- K2Po (space group Fm-3m), (111) surface, 14.3 Å film: r²SCAN EA 1.50 eV
- rhombohedral RaRhF6(11-20) surface (space group No. 166), 11.4 Å thick film: r²SCAN maximum atom-resolved spin moment 0.650 Bohr magnetons